Computed values

crystal; system; theory; remark; desorption energy of the etching product [eV]
CuCl2 (001); reaction CuI* + Cl* → Cu vacancy + CuClI(g) at a top Cu atom (originally bonded to 4 Cl), 1.67 nm² supercell; RPBE//r2SCAN+rVV10; "not checked against measurements; a lower magnetic state may exist; its electronic state is in doubt"; 0.89
α-AlF3(01-12) with one added AlF3 unit; reaction Al(Me2amd)3* → Al(Me2amd)3(g) (Me2amd = N,N'-dimethylacetamidinate) at the added Al atom (originally bonded to 5 F), 1.92 nm² cell; ωB97M-V//r2SCAN+rVV10; "not checked against measurements; a state may be metastable"; 3.58
F-covered monoclinic HfO2(-111), 18.3 F atoms/nm²; reaction HfH2* + 2 F* → Hf vacancy + HfH2F2(g) at a top Hf atom (originally bonded to already come out onto the surface, 6.3 Å from its site, and has 6 F), with surface reconstruction, 1.31 nm² surface cell; r2SCAN+rVV10; "not checked against measurements; the surface has many rebuilt forms, and lower ones may exist; the surface is metastable, as it has a lower form"; 2.89
α-Al2O3(0001) slab with a fluorinated surface holding 10.2 F per nm²; reaction Al(PMe3)* + 3 F* → Al vacancy + AlF3(PMe3)(g) at a top Al atom (originally bonded to 3 F and 3 O), with surface reconstruction, 1.37 nm² surface cell; r2SCAN+rVV10; "not checked against measurements; a state may be metastable; the starting site has a lower form; the surface has many rebuilt forms, and lower ones may exist"; 5.25
YF3(010); reaction Y(OCH3)* + 2 F* → Y vacancy + YF2(OCH3)(g) at a top Y atom (originally bonded to 8 F), 1.66 nm² cell; r2SCAN+rVV10; not checked against measurements; 6.61
ZnF2 (110); reaction Zn(Me2amd)2* → Zn vacancy + Zn(Me2amd)2(g) (Me2amd = N,N'-dimethylacetamidinate) at a top Zn atom (originally bonded to 5 F), 1.65 nm² supercell; HSE06-D3(BJ)//r2SCAN+rVV10; "not checked against measurements; a state may be metastable"; 3.44
chlorinated m-HfO2(-111), Cl areal density 9.2 × 10¹⁴ cm⁻²; reaction Hf(OCH3)* + 3 Cl* → Hf vacancy + HfCl3(OCH3)(g) at a top Hf atom (originally bonded to 4 O and 3 Cl), 1.31 nm² supercell; rev-vdW-DF2//r2SCAN+rVV10; "not checked against measurements; includes the strain of a crowded layer; may include a rearrangement of the surface"; 1.33
HfF4(100); reaction Hf(PMe3)* + 4 F* → Hf vacancy + HfF4(PMe3)(g) at a top Hf atom (originally bonded to 6 F), 1.52 nm² cell; RPBE//r2SCAN+rVV10; not checked against measurements; 0.90
delta-ZnCl2 (100); reaction Zn(HCOO)* + Cl* → Zn vacancy + ZnCl(HCOO)(g) at a top Zn atom (originally bonded to 4 Cl), 1.82 nm² supercell; HSE06-D3(BJ)//r2SCAN+rVV10; not checked against measurements; 2.86
a-HfOF2; reaction Hf(CH3)* + 3 F* → Hf vacancy + HfF3(CH3)(g) at a top Hf atom (originally bonded to 6 F), 1.39 nm² supercell; rev-vdW-DF2//r2SCAN+rVV10; "not checked against measurements; one site of one small amorphous model"; 2.11
bare Cu2O(111); reaction Cu(CH3COO)* + H* (on O) → Cu vacancy holding 1 H + Cu(CH3COO)(g) at a top Cu atom (originally bonded to 1 O), 1.24 nm² cell; HSE06-D3(BJ)//r2SCAN+rVV10; "not checked against measurements; a state may be metastable; another spin state is close in energy; its electronic state is in doubt"; 3.57
fluorinated β-Ga2O3 (010) surface with an F coverage of 11.6 nm⁻²; reaction Ga(CH3)* + 2 F* → Ga vacancy + GaF2(CH3)(g) at a top Ga atom (originally bonded to 3 F and 2 O), 1.37 nm² supercell; RPBE//r2SCAN+rVV10; "not checked against measurements; the surface is metastable, as it has a lower form"; 2.13